- RhPtNi2 [I-4m2]: PBEsol calculated energy gap 0.00 eV